Cr2(CN2)3 in R-3c by DFT (r2SCAN) -> density 3.05 g/cm³, energy above competing phases 51 meV/atom, cohesive energy 5.59 eV/atom